Simulation summary

4H-SiC (P63mc) with Se on 6.25% of the C sites (3.0×10²¹ cm⁻³), periodic array of neutral dopants, site beside 4 Si (hexagonal), at the undoped r2SCAN lattice, site symmetry 3m; DFT-r2SCAN (remark: not checked against measurements; the structure may be peculiar to so small a cell; another form is close in energy, and other methods may prefer it); average bond length around Se 2.284 Å; minimum nearest-neighbor bond length d_min of Se 2.224 Å; longest Se nearest-neighbor bond length 2.304 Å; Se off-center displacement 0.08 Å; average distance from the original host atom to its nearest neighbors before substitution 1.886 Å; mean lattice strain Δa/a on cell relaxation 1.509 %